Computed values

crystal & case & functional & remark & (3+/2+) thermodynamic transition level above the valence band edge [eV] & (3+/2+) thermodynamic transition level below the conduction band edge [eV] & (2+/1+) thermodynamic transition level above the valence band edge [eV] & (2+/1+) thermodynamic transition level below the conduction band edge [eV] & (1+/0) thermodynamic transition level above the valence band edge [eV] & (1+/0) thermodynamic transition level below the conduction band edge [eV] \\
\hline
ilmenite-type calcium tin oxide & O interstitial (O$_{i}$) & hybrid DFT (HSE06) & further charges may be stable & 0.13 & 4.67 & 0.62 & 4.17 & 1.11 & 3.68 \\